DFT results

With r²SCAN, we obtain for orthorhombic ZrMnPt2 (Pmmm) (remark: not the ground state) a magnetization M of 0.00 Bohr magnetons per atom.
Calculations on trigonal Ta2VSnSe8 (P3m1) (uniaxial strain ε = -2% along [11-20]) with r2SCAN+rVV10 yield a magnetization M of 0.10 Bohr magnetons per atom.
With HSE06, we obtain for monoclinic CoMnVS4 (Cm) (parallel spin configuration) a magnetization M of 0.43 Bohr magnetons per atom.
Calculations on rhombohedral Ni4ZnO8 (R-3m) with r²SCAN yield a magnetization M of 0.15 Bohr magnetons per atom.